r2SCAN run on one sulfur atom introduced into the amorphous Ta2N structure, one supercell, lowest-energy site, neighbors Ta 2.57, Ta 2.57, Ta 2.58, Ta 2.62, Ta 2.66, Ta 2.66 Å (remark: a most stable site has a host atom moved to another place, and a lower one may have been missed; a learned potential made the glass) finished: sulfur vibrational wavenumber in the fixed host (lowest of three modes) = 226 1/cm, vibrational wavenumber of S in the frozen host (intermediate of three modes) = 274 1/cm, vibration frequency of the stiffest of the three sulfur modes in a static host = 319 1/cm